O4SnV (space group Cmmm) by hybrid DFT (HSE06) => computed direct band gap 2.92 eV, computed E_gap with SO coupling 2.75 eV
S2SeTl (space group P1) by hybrid DFT (HSE06) => computed direct band gap 1.86 eV, computed E_gap with SO coupling 1.35 eV
Co7Si16Bi (space group Fm-3m) by DFT (r2SCAN) => shear elastic modulus 65 GPa, Young modulus 171 GPa
As7Ga8Sb (110) surface (space group F-43m) by the study of adsorption in HSE06 (starting from r2SCAN's structures) (remark: on one of two sides that nearly tie) => energy of adsorption of CO from the Heyd–Scuseria–Ernzerhof (HSE06) functional -0.23 eV